The (10$\bar{1}$1) surface of LiBaSb (#194) was studied in r2SCAN+rVV10 (remark: perhaps lowered by a distortion), where its surface energy σ equals 0.7 J/m^2.

The (111) surface of MgAuSb (P4/nmm) was studied in r2SCAN+rVV10, where its surface energy σ equals 0.6 J/m^2.

The (100) surface of HfV2 (I41/amd) was studied in DFT (r2SCAN), where its surface energy σ equals 2.2 J/m^2.

The (001) surface of ThGeSe (P21/m) was studied in r2SCAN+rVV10, where its surface energy σ equals 0.6 J/m^2.

The (110) surface of CsFe(CN)$_{3}$ (#225) (spin-restricted) was studied in r2SCAN+rVV10, where its surface energy σ equals 1.1 J/m^2.

The (100) surface of CsZn2AlS4 (Ima2) was studied in r2SCAN+rVV10, where its surface energy σ equals 0.3 J/m^2.

The (11$\bar{2}$1) surface of ThAu$_{2}$ (#191) was studied in DFT (r2SCAN), where its surface energy σ equals 1.4 J/m^2.

The (001) surface of KZr2Se4 (P2/m) was studied in DFT (PBE), where its surface energy σ equals 0.2 J/m^2.

Within DFT (r2SCAN), the (110) surface of TmNiGe$_{3}$ (#65) (spin-restricted) is found to have a surface energy σ of 1.2 J/m^2.

Within r2SCAN+rVV10, the (20$\bar{2}$1) surface of NaSnN (#186) (remark: may be polar) is found to have a surface energy σ of 1.0 J/m^2.

Within DFT (PBE), the (001) surface of CsLu$_{2}$In$_{3}$ (#139) is found to have a surface energy σ of 0.0 J/m^2.

The (0001) surface of CdI2-type MgI$_{2}$ (#164) was studied in r2SCAN+rVV10, where its surface energy σ equals 0.1 J/m^2.